formula, space group, case, theory, remark, result
reaction Rh(CH2CHCHCH2)(Cp)* → Rh(Cp)* + CH2CHCHCH2* on Rh(111) precovered with 5.7 NH per nm², -, surface cell area 1.57 nm², rev-vdW-DF2, "this method missed its lab check on clean surfaces' barriers; the barrier may be too high, as the path starts above the reactants' lowest state; the saddle has no imaginary mode on a rigid slab; DFT didn't follow the whole path; the clean surface's value is doubtful", "ETS(covered) − ETS(clean), both relative to the gas phase 2.10 eV"
gaseous ZnCl(NiPr2), -, name: chloro(diisopropylamido)zinc, G0W0@ωB97X-D3(BJ)//ωB97X-D3(BJ), -, "EB of occupied level 1 (numbered from the HOMO, degenerate levels grouped) 8.0 eV"
non-crystalline In-Ga oxide of metal composition In:Ga = 1:1, -, "O atom (bonded to 2 In and 1 Ga; 2.56 Å from the defect) at an O vacancy with one H 3.4 Å away (charge -1; as H on metal; the missing O was bonded to 3 In and 1 Ga; the metals nearest to the vacant site are In at 1.5 Å, In at 2.0 Å, Ga at 2.2 Å, In at 3.3 Å and Ga at 3.6 Å)", HSE06 on r²SCAN geometries, "such values missed their lab check; a learned potential made the glass; metals trap two of the electrons, and in HSE06 such forms are almost never as stable as charge +1", ¹⁷O quadrupole coupling constant (C_Q) -2.91 MHz
hafnon (HfSiO4), -, "Fe replacing Hf, charge 0, spin 3, about C1 symmetry, nucleus: O with 1 Si at 1.64 Å, 1 Fe at 2.11 Å and 1 Hf at 2.24 Å, 2.11 Å from the atom with the most spin", DD-PBE0 on HSE06 geometries, the ground state is unsure, ¹⁷O isotropic hyperfine coupling constant -11.4 MHz; ¹⁷O anisotropic HFCC A_aniso (A∥ = A_iso + 2A_aniso) -1.36 MHz; e²qQ/h for ¹⁷O 4.07 MHz; atomic spin population (Voronoi partitioning) 0.088 electrons
monoclinic ZrO2, P21/c, "Ga on Zr's site next to Ti on Zr's site, charge 0, spin 1/2, about C1 symmetry, nucleus: O with 1 Ga at 1.92 Å, 1 Ti at 2.02 Å and 1 Zr at 2.13 Å, 2.49 Å from the atom with the most spin", r²SCAN on HSE06 geometries, "a lower, rearranged state exists; in a test radical the isotropic part was over 25% off the all-electron value", ¹⁷O isotropic hyperfine coupling constant -16.7 MHz; ¹⁷O anisotropic HFCC A_aniso (A∥ = A_iso + 2A_aniso) -11.2 MHz
interstitial H near the interface of Al2O3 on In-terminated InAs(001), -, "7.1 Å into the InAs from interface 1, the upper cation-terminated (001) face of InAs against Al2O3, bonded to 1 As at charge +1, bonded to 1 In at charge -1", DFT-HSE06, one site in one model, "net spin polarization N↑ − N↓ in charge state 0 1 Bohr magnetons; nearest-neighbour distance of the H atom (H–As), q = 0 1.562 Å; IAO charge of the H atom, charge state 0 -0.02 e; maximum on-site spin moment from Hirshfeld partitioning, on In, charge state 0 0.27 Bohr magnetons"
antipolar orthorhombic (Pbca) HfO2 with Y on 6.25% of the cation sites and compensating vacancies on 1.56% of the O sites, -, "clamped to the polar phase's (111) plane at -3% biaxial strain, in its own lowest orientation, one quasi-random Hf30Y2O63 cell", r²SCAN+rVV10, -, volume per cation site 32.19 Å3; mean of the two in-plane normal stresses (positive in tension) -13.0 GPa
OH adsorbed on amorphous Ta2O5 with 4.7 OH per nm², -, "coverage 0.79 per nm², reacted: OH2 (with H from the surface, unbound)", r²SCAN+rVV10, "not checked against measurements; one small patch, and a learned potential made the glass; the surface is metastable, as it has a lower form; other products may be lower", "adsorption energy with surface reaction, referenced to the gas-phase molecule (exothermic negative) -1.31 eV"
MgO, -, "B–vacancy defect pair (B_{Mg}–v_{Mg}), charge 0, spin 1/2, about Cs symmetry, nucleus: Mg with 6 O at 2.03 to 2.14 Å, 2.14 Å from the atom with the most spin, mean of 2 alike, the lower in isotropic coupling's size of 2 such", r²SCAN on HSE06 geometries, "HSE06, which gave the structure, may spread the hole too far; the isotropic part lacks core polarization", A_iso(²⁵Mg) 1.73 MHz; anisotropic ²⁵Mg hyperfine coupling constant b (A∥ = a + 2b) -0.14 MHz
monoclinic HfO2, -, "Rh replacing Hf, charge +2, spin 3/2, about C1 symmetry, nucleus: O with 3 Hf at 2.05 to 2.12 Å, 5.18 Å from the atom with the most spin", r²SCAN on HSE06 geometries, "a lower, rearranged state exists", atomic spin population (Voronoi partitioning) 0.103 electrons
As vacancy near the HfO2/In-terminated InAs(001) interface, -, "8.1 Å into the InAs from interface 1, the upper cation-terminated (001) face of InAs against HfO2, site bonded to 4 In", HISS, one site in one model; one charge is only metastable; the same calculation in HSE06 missed its lab check, defect transition level (+1/0) above EV of InAs 0.99 eV; defect transition level (+1/-1) above EV of InAs 0.90 eV; defect transition level (0/-1) above EV of InAs 0.80 eV; defect transition level (-1/-2) above EV of InAs 1.42 eV
"In-Ga-Zn oxide (amorphous, 1:1:2 metal atomic ratio)", -, "Zn atom (bonded to 4 O; 2.77 Å from the defect) at an O vacancy holding two H (charge +2; as one H on metal and a hydroxyl; the missing O was bonded to 1 Ga and 2 Zn; nearest metals Ga at 1.9 Å, Zn at 2.0 Å, Zn at 2.5 Å, Ga at 3.3 Å and Zn at 3.4 Å)", LAK on r²SCAN geometries, such values missed their lab check; a learned potential made the glass, C_Q(⁶⁷Zn) 29.9 MHz
formation of PH3 and AlF(OH)2(H2O) from HF and Al(OH)2(PH2)(H2O) in aqueous solution, -, "undissociated solutes at 1 mol L⁻¹ in pure water, no explicit solvent molecules", PBE0-D3(BJ)/SMD//B3LYP-D4, checked against only a few measurements; the continuum hydrates HF too weakly, reaction Gibbs energy ΔrG at 25 °C -136.2 kJ mol⁻¹
gas-phase protolysis Cu(P(CH3)3)Cp + HCOOH → Cu(P(CH3)3)(HCOO) + CpH, -, -, transition-state theory with Eckart tunneling on r²SCAN-D4//ωB97X-D3(BJ), the same calculation in ωB97M-V missed its lab check on rates, log10 of the high-pressure-limit rate constant (cm³ molecule⁻¹ s⁻¹) at 100 °C -14.3; log10 of the high-pressure-limit rate constant (cm³ molecule⁻¹ s⁻¹) at 200 °C -14.2; log10 of the high-pressure-limit rate constant (cm³ molecule⁻¹ s⁻¹) at 300 °C -14.1; log10 of the high-pressure-limit rate constant (cm³ molecule⁻¹ s⁻¹) at 400 °C -14.0
zinc blende BP, "F-43m, #216", "Sb replacing P, charge state q = 0", r²SCAN + T-matrix, not checked against measurements, "lowest resonant phonon-scattering frequency, sharp or broad, from the scattering phase shifts 4.7 THz"
hydroxylated α-cristobalite SiO2(101) with 4.9 single silanols per nm², -, "reaction O-SiH2(NEt2)* + O3 → O-SiH2(NEtCHMe-OOOH)* (oxidant's insertion; following O-H* + SiH2(NEt2)2 → O-SiH2(NEt2)* + HNEt2; the grafted Si is bonded to one O of the surface), 1.63 nm² surface cell", transition-state theory on rev-vdW-DF2//r²SCAN+rVV10, not checked against measurements; one determinant describes ozone poorly; other bonds change too, "log₁₀ of the rate of crossing the barrier from the gas, per free site, in s⁻¹, at p = 1 Torr and T = 200 °C 4.7; log₁₀ of the rate of crossing the barrier from the gas, per free site, in s⁻¹, at p = 1 Torr and T = 300 °C 4.1; log₁₀ of the rate of crossing the barrier from the gas, per free site, in s⁻¹, at p = 1 Torr and T = 400 °C 3.7"
zinc-blende GaP, F-43m, "N on P's site next to a vacancy of Ga, in its lowest form at each charge", DFT-HSE06, not checked against measurements, "lowest principal value of the elastic dipole tensor for q = -3, EF = E_VBM (positive = expansive) -15.8 eV; second-largest principal value of the elastic dipole tensor Pij at q = -3 with the Fermi level at the valence band edge (positive sign for expansion) -15.8 eV; largest elastic dipole eigenvalue at charge -3, Fermi energy at the valence-band maximum (positive if the lattice expands) -8.6 eV"
"Al,F-codoped monoclinic Hf0.5Zr0.5O2 (P21/c) with Al on 6.25% of cation sites and F on 3.12% of anion sites", -, "stress-free, Hf15Zr15Al2O62F2 SQS supercell, one configuration", DFT-PBEsol, not checked against measurements, tr(ε∞)/3 4.96
phosphorus-doped In2O3 (Ia-3) with [P_In] = 1.9×10²¹ cm⁻³ (6.25% of that sublattice), -, "ordered array of neutral impurities, 6 nearest-neighbor O, pure host's r2SCAN lattice, local symmetry 2, spin-orbit coupling neglected", DFT-r2SCAN, the same calculation in HSE06 missed its lab check; the host is distorted throughout the cell, "calculated Eg(charged) − Eg(neutral) for the undoped host with as many extra electrons in jellium -0.087 eV; optical band gap widening (undoped host, same electron concentration, jellium background) 2.270 eV; optical mass m_opt with the donors replaced by host atoms and jellium at the same free-electron count 0.729 m_e; unscreened plasma frequency of the undoped host with the same number of electrons in a jellium background 2.69 eV"
reduced-density amorphous InGaZnO4 (ρ = 5.24 g cm⁻³), -, "Zn atom (neighbours O at 1.88 and 1.89 Å; H at 1.56 Å; nearest metal Zn at 2.93 Å; 1.56 Å from the defect) at an O vacancy with one H 2.5 Å away (charge 0; as H on metal; the missing O was bonded to 1 Ga and 2 Zn; the metals nearest to the vacant site are Ga at 1.7 Å, Zn at 1.8 Å, Zn at 2.2 Å, Ga at 3.5 Å and Zn at 3.6 Å)", LAK on r²SCAN geometries, a learned potential made the glass; this form is never the stable one in HSE06, atomic s spin population ρs in the PAW sphere -0.003 electrons; on-site p spin magnetisation within the PAW radius 0.004 electrons; d-orbital spin population in the atom's PAW sphere 0.010 electrons
"In-Ga-Zn oxide (amorphous, 2:3:1 metal atomic ratio)", -, "In atom (neighbours O at 2.05, 2.07, 2.18 and 2.29 Å; nearest metal Zn at 3.18 Å; 2.23 Å from the defect) with the most spin in its sphere at an O vacancy with one H 3.4 Å away (charge 0; as H on metal; the missing O was bonded to 2 In and 2 Ga; the metals nearest to the vacant site are In at 2.2 Å, In at 2.3 Å, Zn at 2.4 Å, In at 2.7 Å and Ga at 3.2 Å)", DFT-r2SCAN, a learned potential made the glass; this form is never the stable one in HSE06, atomic s spin population ρs in the PAW sphere 0.083 electrons; on-site p spin magnetisation within the PAW radius 0.049 electrons; d-orbital spin population in the atom's PAW sphere 0.002 electrons
gas-phase ligand exchange SiH3N(CH3)2 + SiH(CH3)3 → SiH4 + Si(CH3)3(N(CH3)2), -, -, ωB97X-D3(BJ), -, "R_Si–N (reacting bond in reactant 1) 1.72 Å; Mayer bond order of the first reactant's reacting silicon–nitrogen bond 1.11; q_Hirshfeld(Si) in the first reactant 0.34 e; bond distance d(Si–H) (reactant 2, reacting bond) 1.49 Å; Si-H Mayer BO (reacting bond, reactant 2) 0.94; silicon partial charge in reactant 2 (Hirshfeld scheme) 0.36 e"
an As vacancy near the interface of Al2O3 on As-terminated GaAs(001), -, "6.5 Å into the GaAs from interface 1, the upper As-terminated (001) face of GaAs against Al2O3, at a site bonded to 4 Ga, Fermi level at the VBM of GaAs, against grey As", HISS, one site in one model; not checked against measurements, defect formation energy in charge state +3 3.02 eV; defect formation energy in charge state +2 3.26 eV; defect formation energy in charge state +1 3.14 eV; defect formation energy in charge state 0 4.14 eV
AlN, -, "B–S defect pair (B_{Al}–S_{N}), charge 0, spin 1/2, about Cs symmetry, nucleus: Al with 4 N at 1.87 to 1.93 Å, 3.09 Å from the atom with the most spin, mean of 2 alike", PBEsol on HSE06 geometries, this charge is never the stable one, atomic spin population (Voronoi partitioning) 0.015 electrons